Calculated properties

compound; space group; functional; result
Li2NpMo2O10; P-1; r²SCAN; "minimum molybdenum–oxygen bond distance d_min 1.75 angstrom; minimum neptunium–oxygen bond distance d_min 1.78 angstrom; minimum lithium–oxygen bond distance d_min 2.00 angstrom"
Tl4ZrS4; P-1; r²SCAN+rVV10; "minimum zirconium–sulfur bond distance d_min 2.52 angstrom; minimum thallium–sulfur bond distance d_min 2.84 angstrom"
La4IrCu; P21/m; r²SCAN; "minimum lanthanum–iridium bond distance d_min 2.79 angstrom; minimum lanthanum–copper bond distance d_min 2.94 angstrom"
La2ZnRuO6; R-3; r²SCAN; "minimum ruthenium–oxygen bond distance d_min 2.00 angstrom; minimum zinc–oxygen bond distance d_min 2.07 angstrom; minimum lanthanum–oxygen bond distance d_min 2.39 angstrom"
LaPd4As2; P42/mnm; r²SCAN; "minimum palladium–arsenic bond distance d_min 2.56 angstrom; minimum lanthanum–arsenic bond distance d_min 3.11 angstrom"
dichromium pentoxide; P-1; r²SCAN+U+rVV10; minimum chromium–oxygen bond distance d_min 1.55 angstrom
C20H24N2O6S2; P-1; r²SCAN+rVV10; "minimum hydrogen–nitrogen bond distance d_min 1.02 angstrom; minimum carbon–hydrogen bond distance d_min 1.08 angstrom; minimum carbon–oxygen bond distance d_min 1.22 angstrom; shortest C–C distance 1.39 angstrom; minimum oxygen–sulfur bond distance d_min 1.43 angstrom"
FeRh2Ir; Cmmm; r²SCAN; "minimum iron–rhodium bond distance d_min 2.67 angstrom; minimum rhodium–iridium bond distance d_min 2.67 angstrom"
KNiIrBr6; P312; r²SCAN+U+rVV10; "minimum iridium–bromine bond distance d_min 2.49 angstrom; minimum nickel–bromine bond distance d_min 2.55 angstrom; minimum potassium–bromine bond distance d_min 3.21 angstrom"
HfAgGe; I4/mmm; r²SCAN; "minimum hafnium–germanium bond distance d_min 2.69 angstrom; shortest Ag–Ag distance 2.74 angstrom"
EuPtCd; Pnma; r²SCAN; "minimum platinum–cadmium bond distance d_min 2.82 angstrom; minimum europium–platinum bond distance d_min 3.10 angstrom"
TiFePt2; I4/mmm; r²SCAN; "minimum iron–platinum bond distance d_min 2.73 angstrom; minimum titanium–platinum bond distance d_min 2.73 angstrom"
RhGaAl2; Cmcm; r²SCAN; "minimum rhodium–aluminum bond distance d_min 2.54 angstrom; minimum rhodium–gallium bond distance d_min 2.60 angstrom"
MgNi3; R-3m; r²SCAN; "shortest Ni–Ni distance 2.35 angstrom; minimum magnesium–nickel bond distance d_min 2.73 angstrom"
Cs2MgU2S6; C2/m; r²SCAN+rVV10; "minimum magnesium–sulfur bond distance d_min 2.66 angstrom; minimum uranium–sulfur bond distance d_min 2.70 angstrom; minimum cesium–sulfur bond distance d_min 3.47 angstrom"
Nb4Al2CN; P-3m1; r²SCAN; "minimum niobium–carbon bond distance d_min 2.17 angstrom; minimum niobium–nitrogen bond distance d_min 2.21 angstrom; minimum niobium–aluminum bond distance d_min 2.84 angstrom"
La2Au4GeSi3; P-4m2; r²SCAN; "minimum gold–silicon bond distance d_min 2.46 angstrom; minimum gold–germanium bond distance d_min 2.58 angstrom; minimum lanthanum–silicon bond distance d_min 3.37 angstrom"
ZrSnBr6; C2/m; r²SCAN+rVV10; "minimum zirconium–bromine bond distance d_min 2.62 angstrom; minimum tin–bromine bond distance d_min 2.93 angstrom"
Ac2AuP2O; C2/m; r²SCAN; "shortest P–P distance 2.24 angstrom; minimum gold–phosphorus bond distance d_min 2.44 angstrom; minimum actinium–oxygen bond distance d_min 2.50 angstrom"
ZnAu2Br4; I-42m; r²SCAN+rVV10; "minimum zinc–bromine bond distance d_min 2.42 angstrom; minimum gold–bromine bond distance d_min 2.66 angstrom"
YRhSn3; I4mm; r²SCAN; "minimum rhodium–tin bond distance d_min 2.50 angstrom; minimum yttrium–tin bond distance d_min 3.38 angstrom"
Na3LiF4; Cmmm; r²SCAN; "minimum lithium–fluorine bond distance d_min 2.14 angstrom; minimum sodium–fluorine bond distance d_min 2.23 angstrom"
B2 cobalt monoaluminide; Pm-3m; r²SCAN; minimum cobalt–aluminum bond distance d_min 2.45 angstrom
Mg2NbVO6; R3; r²SCAN+U; "minimum niobium–oxygen bond distance d_min 1.93 angstrom; minimum vanadium–oxygen bond distance d_min 1.97 angstrom; minimum magnesium–oxygen bond distance d_min 2.01 angstrom"
Rb2TlCu2F7; I4/mmm; r²SCAN; "minimum copper–fluorine bond distance d_min 1.92 angstrom; minimum rubidium–fluorine bond distance d_min 2.82 angstrom; minimum thallium–fluorine bond distance d_min 2.88 angstrom"
Cs2ZrBr2F4; I4/mmm; r²SCAN+rVV10; "minimum zirconium–fluorine bond distance d_min 2.00 angstrom; minimum zirconium–bromine bond distance d_min 2.66 angstrom; minimum cesium–fluorine bond distance d_min 3.42 angstrom"
ScZr3Mn8; Cm; r²SCAN; "shortest Mn–Mn distance 2.51 angstrom; minimum scandium–manganese bond distance d_min 2.95 angstrom; minimum zirconium–manganese bond distance d_min 2.95 angstrom"
Ag2CuGeS4; Pmn21; r²SCAN; "minimum germanium–sulfur bond distance d_min 2.24 angstrom; minimum copper–sulfur bond distance d_min 2.27 angstrom; minimum silver–sulfur bond distance d_min 2.51 angstrom"
K2MgPa2Se6; C2/m; r²SCAN+rVV10; "minimum magnesium–selenium bond distance d_min 2.79 angstrom; minimum protactinium–selenium bond distance d_min 2.86 angstrom; minimum potassium–selenium bond distance d_min 3.28 angstrom"
Sr2CaPd3Bi4; P-4m2; r²SCAN+rVV10; "minimum palladium–bismuth bond distance d_min 2.72 angstrom; minimum calcium–bismuth bond distance d_min 3.03 angstrom; minimum strontium–bismuth bond distance d_min 3.57 angstrom"
Pd4As; P-421c; r²SCAN; minimum palladium–arsenic bond distance d_min 2.47 angstrom
RbMg4BiSb2; P4/mmm; r²SCAN+rVV10; "minimum magnesium–antimony bond distance d_min 2.82 angstrom; minimum magnesium–bismuth bond distance d_min 3.02 angstrom; minimum rubidium–antimony bond distance d_min 4.00 angstrom"